First-principles data

tetragonal HfCuAl₂ (space group P4/mmm) | PET-OMat-S (machine-learned potential) | energy of formation: -0.35 eV/atom
CSi13 (space group R3m) | PET-OMat-S (machine-learned potential) | bulk modulus: 91 GPa